Calculated properties

bare Cu(111) versus amorphous SiO2 with 4.1 OH per nm², initial uptake of Hf(NO3)4 after the inhibitor butanethiol (100 Pa; a layer with a one-molecule gap in each cell wherever it stays), precursor at 10 Pa | transition-state theory on r2SCAN+rVV10 (no better than guessing on published processes) (remark: this method missed its lab check on sticking probabilities; first steps on ideal surfaces, not a film's selectivity; one patch of a glass that a learned potential made; the slab has a lower form; this approach missed its lab check on selectivity; uptake on Cu(111) is rough) | log10 of the ratio of the uptake rate on Cu(111) to that on SiO2 at 250 °C: -9.5